Computed values

| Compound | System | Theory | Remark | Stable defect charge state q from VBM to CBM of Si [e] |
|---|---|---|---|---|
| an O dangling bond (backed by one Si) near the interface of SiO2 on Si(111) | 4.2 Å into the amorphous SiO2 from interface 1 | TASK | one site in one model; shallow levels aren't counted; the defect moves or rebonds away from this site; its rebonding leaves an atom further out short of a bond | 0.00 |
| interstitial O near the interface of HfSiO4 on Si(001) | 0.5 Å into the Si from interface 2, the lower (001) face of Si against HfSiO4, bonded to 2 Si at charge 0 | r2SCAN | one site in one model; shallow levels aren't counted | 0.00 |